Simulation summary

[r2SCAN] low-density amorphous structure of InGaZnO4 at 4.75 grams per cubic centimetre, O atom (neighbours Ga at 1.84 Å (which has 4 O), In at 2.10 Å (4 O), In at 2.15 Å (6 O); 2.65 Å from the defect) at an O vacancy (charge 0; the missing O was bonded to 1 In, 1 Ga and 2 Zn; nearest metals Zn at 2.1 Å, Ga at 2.2 Å, In at 2.3 Å, Zn at 2.4 Å and Zn at 3.0 Å) (remark: such values missed their lab check; a learned potential made the glass): ¹⁷O NMR quadrupolar coupling parameter C_Q = 4.92 MHz, quadrupolar asymmetry parameter ηQ = 0.28